We ran GW (G0W0@HSE06) on HfSnS4 (P3m1) and found that its calculated bandgap is 2.35 eV.